DFT results

Formula; Space group; System; Method; Remark; Result
gaseous VH4; -; -; PBE0-D3(BJ); -; "dipole moment 0.00 D; HOMO energy -8.00 eV; theoretical HOMO-LUMO gap 4.41 eV; zero-point energy 57.8 kJ/mol; standard entropy at 298 K 241 J/(mol K); harmonic wavenumber of the strongest infrared band 1807 cm-1"
atomic F on the Pt(111) surface; -; 2.1 F atoms/nm², most stable site; BEEF-vdW on rescaled rev-vdW-DF2 geometries; the same calculation in rev-vdW-DF2 missed its lab check on pure metals; adsorption energy (F taken from gaseous HF minus ½ H2, negative if exothermic) 0.70 eV
Si32P4O74 supercell representing PSG with Si/P = 8; -; reaction Si-O + NH3 → Si-NH2 + H-O of one molecule with one Si-O bond, single typical site: bond length 1.61 Å, Si under attack with 4 O neighbors, departing O with 2 Si neighbors and a bond angle of 156°; rev-vdW-DF2 on r2SCAN+rVV10 geometries; "not checked against measurements; the glass is a bond-switching model"; energy of the molecule beside the bond before it reacts (relative to the free gas and the empty glass) 0.00 eV
amorphous In-Ga-Zn oxide (In:Ga:Zn = 1:1:2); -; "O atom (bonded to 1 In and 2 Ga; 3.38 Å from the defect) at interstitial H (charge -1; as a hydroxyl; nearest metals Ga at 2.4 Å, In at 2.7 Å, In at 2.8 Å, Zn at 3.0 Å and In at 3.0 Å)"; LAK on r2SCAN geometries; "such values missed their lab check; a learned potential made the glass; it may ionize in a larger cell; metals trap two of the electrons, and in HSE06 such forms are almost never as stable as charge +1; includes a lasting rearrangement of the glass"; quadrupole coupling C_Q of ¹⁷O 4.97 MHz
amorphous SiO2 with 4.1 OH per nm²; -; "MoCl5 adsorbed on a full inhibitor layer of CF3COOH (bound by CF3COOH + OH* → C2O2F3* + H2O; 3.4 per nm²), less one molecule per cell,, 1.45 nm² cell, gas at 10 Pa"; transition-state theory on rev-vdW-DF2//r2SCAN+rVV10; "not checked against measurements; one patch of a glass that a learned potential made; the slab has a lower form; with estimated vibrations"; log10 of the equilibrium fractional coverage by the intact molecule, ignoring reactions (400 °C) -9.2
rutile-type TiO2 with 4 substitutional F on the O sublattice and 1 vacancy on the Ti sublattice per 16-formula-unit cell; -; lowest-energy arrangement identified, zero stress, space group P1, ideal rutile cell setting with a ≤ b; r2SCAN+rVV10; not checked against measurements; "lattice constant a 4.599 Å; lattice constant b 4.599 Å; lattice constant c 2.946 Å; volume per formula unit 31.15 Å³; largest deviation of a cell angle from 90° 0.3 degrees"
reaction OH* → H* + O* on Co/Si-terminated CoSi(100) precovered with 15.4 Si per nm²; -; slab cell with a surface area of 1.17 nm²; harmonic transition-state theory on rev-vdW-DF2; "this method missed its lab check on clean surfaces' barriers; the surface itself rearranges; the barrier may be too high, as the path starts above the reactants' lowest state"; "log10 of the forward rate constant in s⁻¹ (200 °C) 1.0; log10 of the forward rate constant in s⁻¹ (300 °C) 3.0; log10 of the forward rate constant in s⁻¹ (400 °C) 4.3"
Ir(111), with a quarter layer of O in fcc hollows (2×2); -; C atom (bonded to H, O and 2 C) of intact adsorbed AlMe2(OiPr), coverage 0.98 per nm²; RPBE ΔSCF on r2SCAN+rVV10 geometries; "not checked against measurements; at best metastable, as a reacted form is lower"; core-level C 1s binding-energy shift (relative to C bonded to H, O and 2 C in gaseous AlMe2(OiPr), after adding the adsorbate-free surface's work function) -1.07 eV
Ru(0001) with one hcp-bound O atom per four top-layer Ru atoms (2×2 periodicity); -; "Cl atom (in Cl3Ti; bonded to Ti, and to Ru of the surface; one of 2 alike) of the adsorbed product of the step TiCl4 → TiCl3* + Cl*, adsorbate coverage of 0.99 per nm²"; r2SCAN ΔSCF on r2SCAN+rVV10 geometries; "its lab check passed, but had no case like this; the product may have lower forms"; core-level Cl 2p3/2 binding energy (from the Fermi level, calibrated to one measured line) 198.17 eV
wurtzite AlN with B on 16.7% of the cation sites; -; (0001) film at +1% biaxial strain, one quasi-random Al40B8N48 cell; DFT-LDA; the same calculation in HSE06 missed its lab check; theoretical band gap (counting any defect levels) 4.31 eV
breaking of the Si-N bond of the SiN_x model cluster Si(NHSiH3)2(OH)-NHSiH3 by the HF/H3O⁺ pair in water; -; associative reaction path, 1 M etchant as a preformed complex, 3 added explicit waters; r2SCAN-D4/SMD//B3LYP-D4; "this method missed its lab check; ωB97M-V's Si-N barriers are far below those from measured etch rates"; "Gibbs energy barrier at 25 °C (largest rise from the reactants or any minimum reached first) 30.6 kJ/mol; log10 of the Eyring rate per bond in s⁻¹ (25 °C, 1 mol/L of preassociated etchant) 7.4"
a-SiC:H with 42 at.% H (modeled as Si40C44H60); -; reaction Si-Si + NH3 → Si-NH2 + H-Si of one molecule with one Si-Si bond, Si–Si scission at a site chosen as representative, 2.33 Å bond, target Si bound to 1 H, 1 C and 2 Si, leaving-group Si to 3 C and 1 Si at 99°, 103° and 114° to the cleaved bond; r2SCAN on r2SCAN+rVV10 geometries; "barely checked against measurements; the glass is a bond-switching model; probably about 0.2 eV too low, to judge by coupled cluster on molecules"; transition-state energy (relative to the free gas and the empty glass) 3.04 eV
electron-impact ion-pair formation from gas-phase CF3NO giving rearranged CF3N⁺ and O⁻; -; parent molecule: trifluoronitrosomethane; CCSD(T)//ωB97X-D3(BJ); not checked against measurements; thermochemical threshold energy at 0 K 14.98 eV
the gas-phase reaction TaCl4(NEtMe) → TaCl4(NHMe) + C2H4; -; -; PBE0-D3(BJ); not checked against measurements; "reaction enthalpy at 298 K 98.5 kJ/mol; reaction entropy at 298 K and 1 bar 168 J/(mol K)"
gaseous TiF(OH)2; -; name: fluorodihydroxotitanium; ωB97M-V//ωB97X-D3(BJ); -; "Ti 3d share of the orbital emptied by vertical ionization 76 %; Ti 4s share of the orbital emptied by vertical ionization 16 %; share of the orbital emptied by vertical ionization that lies outside the free atoms' occupied shells 6 %; root-mean-square radius of the orbital emptied by vertical ionization 1.2 Å"
the gas-phase abstraction CuCl + SiH3 → Cu + SiH3Cl; -; -; PW6B95-D3(BJ)//ωB97X-D3(BJ); the same calculation in ωB97M-V missed its lab check on transition metals' reaction enthalpies; reaction enthalpy at 298 K -99.1 kJ/mol
Si30C10O55H30 model of organosilicate glass (SiCOH) with a methyl-to-silicon ratio of 1:3; -; reaction Si-CH3 + HF → Si-F + CH4 of one molecule with one Si-CH3 bond, mean of representative bonds, n = 3; PBE0-D3(BJ) on r2SCAN+rVV10 geometries; "barely checked against measurements; the glass is a bond-switching model; probably about 0.2 eV too low, to judge by coupled cluster on molecules"; "transition-state energy (relative to the free gas and the empty glass) 1.56 eV; activation barrier (from the molecule's lowest state beside the bond) 2.01 eV"
bare (101) surface of anatase TiO2; -; ordered monolayer of the amine C10H6F17N (R-NH2 → RNH2*, R = 1H,1H,2H,2H-perfluorodecyl), 2.58 molecules/nm², 1 per cell; rev-vdW-DF2; -; "number of gauche bonds in the tails 0 per cell; mean number of bonds to the surface 1 per molecule; bond length from the molecule's N to the surface's Ti 2.29 Å"
4H-SiC; P63mc; W on C's site, on the 2b site with 4 Si neighbours at a mean 1.88 Å; DFT (r2SCAN); -; "Bader charge of the W atom (defect charge +3) 0.23 e; Bader charge of the W atom (defect charge +2) -0.04 e; Bader charge of the W atom (defect charge +1) -0.48 e; Bader charge of the W atom (defect charge 0) -0.69 e; Bader charge of the W atom (defect charge -1) -0.51 e"
SiCl adlayer on the Ni/Si-terminated NiSi(111) surface; -; slab cell with a surface area of 1.16 nm²; r2SCAN+rVV10//rev-vdW-DF2; not checked against measurements; "mean formation energy per adsorbate (0.9 per nm², against SiH4(g), HCl(g) and H2(g)) -2.06 eV; mean formation energy per adsorbate (3.5 per nm², against SiH4(g), HCl(g) and H2(g)) -1.78 eV; mean formation energy per adsorbate (6.9 per nm², against SiH4(g), HCl(g) and H2(g)) -1.37 eV; mean formation energy per adsorbate (8.6 per nm², against SiH4(g), HCl(g) and H2(g)) -1.27 eV; mean formation energy per adsorbate (9.5 per nm², against SiH4(g), HCl(g) and H2(g)) -1.15 eV"
SiBCN glass (H atomic fraction 8%, model stoichiometry Si28B24N54C8H10); -; reaction Si-N + NH3 → Si-NH2 + H-N of one molecule with one Si-N bond, single representative site, r(Si–N) = 1.74 Å, 4 N on the attacked Si, 1 B + 2 Si on the leaving N, angles to the bond 116°/121°; transition-state theory on r2SCAN+rVV10; "not checked against measurements; the glass is a bond-switching model; other bonds change too; the attacked bond doesn't fully break; no tunnelling or back reaction"; "log10 of the prefactor in s⁻¹ (including the zero-point term, 25 °C) 15.5; log10 of the prefactor in s⁻¹ (including the zero-point term, 400 °C) 14.2; log10 of the prefactor in s⁻¹ (including the zero-point term, 900 °C) 13.8"
wurtzite GaN; P63mc, No. 186; F–F defect pair (F_i–F_i), charge -1, spin 1/2, about Cs symmetry, nucleus: N with 4 Ga at 1.92 to 1.97 Å, 2.76 Å from the atom with the most spin; DD-PBE0 on HSE06 geometries; -; "isotropic ¹⁴N hyperfine coupling a 1.95 MHz; axial ¹⁴N hyperfine coupling b (A∥ = a + 2b) 1.21 MHz; quadrupole coupling eQVzz/h of ¹⁴N -0.63 MHz; net spin on the atom (in its Voronoi cell) 0.017 electrons"
elementary step SiH2I* + * → SiH2* + I* on TaSi2(10-12) with Si termination; -; -; harmonic transition-state theory on optB88-vdW//rev-vdW-DF2; "the same calculation in rev-vdW-DF2 missed its lab check on barriers; the surface itself rearranges"; log10 of the backward rate constant in s⁻¹ (300 °C, per site at unit coverages) 4.9
F-loss channel forming RuOF⁻ in DEA to gaseous RuOF2; -; -; CCSD(T)//ωB97X-D3(BJ); "not checked against measurements; some of this molecule's thresholds have a large triples correction; a ground state's spin is unsure"; thermochemical threshold energy at 0 K 2.30 eV